Computed values

Zr2AgAl2 [P4/mbm] by v2-sregTM -> density of electronic states g(E) within roughly 0.4 eV on either side of the Fermi level 0.506 states/eV per atom
Ti5Te4 [I4/m], Cl_Te, 1 in 12 by DFT (PBEsol) -> density of electronic states g(E) within roughly 0.4 eV on either side of the Fermi level 0.790 states/eV per atom
Ca3NiGa3 [P-1], Fe_Ni, 1 in 4 by r2SCAN meta-GGA -> density of electronic states g(E) within roughly 0.4 eV on either side of the Fermi level 0.610 states/eV per atom, spin polarisation of the electronic states near the Fermi level -1.08 %, net spin magnetisation per cell 2.292 μ_B, maximum spin magnetic moment on a single atom 2.732 μ_B
ZrNb3N4 [P-6m2] by TASK -> density of electronic states g(E) within roughly 0.4 eV on either side of the Fermi level 0.239 states/eV per atom
Nb4AgAu11 [Cm], far pair by DFT (PBEsol) -> density of electronic states g(E) within roughly 0.4 eV on either side of the Fermi level 0.543 states/eV per atom, pairwise interaction energy ΔE_int (positive = repulsive) -0.396 eV
Fe2Co3Pt [P-3m1], neutral Co vacancy (11-fold site), 36-atom cell by r2SCAN meta-GGA -> density of electronic states g(E) within roughly 0.4 eV on either side of the Fermi level 0.673 states/eV per atom, spin polarisation of the electronic states near the Fermi level -60.09 %, net spin magnetisation per cell 69.96 μ_B, maximum spin magnetic moment on a single atom 3.176 μ_B
YZr2Pd9 [P4/mmm], neutral Va_Pd (site 2 of 4), 24-atom cell by vdW-DF-cx -> density of electronic states g(E) within roughly 0.4 eV on either side of the Fermi level 0.150 states/eV per atom
Sr2Pd4Sn3As [P-4m2], Au_Pd (site 3 of 3), 1 in 16 by HSE06 hybrid DFT -> density of electronic states g(E) within roughly 0.4 eV on either side of the Fermi level 0.385 states/eV per atom
TaCr3Al2C2 [P3m1] by HISS -> density of electronic states g(E) within roughly 0.4 eV on either side of the Fermi level 0.290 states/eV per atom
Ba2LiAg3Ge4 [P-4m2] by DFT-LDA -> density of electronic states g(E) within roughly 0.4 eV on either side of the Fermi level 0.528 states/eV per atom
LaIrPdSb2 [Cmme] by r2SCAN meta-GGA (remark: doubtful: the k-mesh, or the interpolation on it, may be too coarse) -> density of electronic states g(E) within roughly 0.4 eV on either side of the Fermi level 0.398 states/eV per atom
BaPt2Cu2Au [Cccm] by DFT-LDA -> density of electronic states g(E) within roughly 0.4 eV on either side of the Fermi level 0.415 states/eV per atom
La2Cu4Ga3Sn [P-4m2], neutral Cu_Ga (4-fold site), 30-atom cell by r2SCAN meta-GGA -> density of electronic states g(E) within roughly 0.4 eV on either side of the Fermi level 0.516 states/eV per atom
CoNiAgCu [Pmm2], Cd_Ag, 1 in 8 by DFT (PBEsol) -> density of electronic states g(E) within roughly 0.4 eV on either side of the Fermi level 1.081 states/eV per atom, spin polarisation of the electronic states near the Fermi level -62.12 %, net spin magnetisation per cell 16.31 μ_B, maximum spin magnetic moment on a single atom 1.721 μ_B
YNb3Fe8 [P3m1], neutral Va_Fe (next to 6 Fe, 3 Nb and 3 Y), 36-atom cell by r²SCAN+rVV10 -> density of electronic states g(E) within roughly 0.4 eV on either side of the Fermi level 0.850 states/eV per atom, spin polarisation of the electronic states near the Fermi level 10.17 %, net spin magnetisation per cell 45.81 μ_B, maximum spin magnetic moment on a single atom 2.661 μ_B
Ga4NP2Sb [Pmm2], neutral Va_Sb, 32-atom cell by HSE06 hybrid DFT -> density of electronic states g(E) within roughly 0.4 eV on either side of the Fermi level 0.116 states/eV per atom